AlCoY2 (011) surface (space group Pnma) / PET-MAD, on structures that it relaxed and DFT didn't (remark: on (011), C next to Y, H to Co and Y) / Ea(CH4(g) dissociative adsorption, MLIP//MLIP): 0.73 eV / MLIP activation barrier Ea for dissociation of adsorbed CH4 at MLIP-optimized geometries: 0.92 eV / MLIP transition-state energy for CH4 dissociation on MLIP-relaxed structures: 0.73 eV / co-adsorption energy of neighbouring CH4 fragments from a machine-learning interatomic potential at its own optimised geometries: -0.38 eV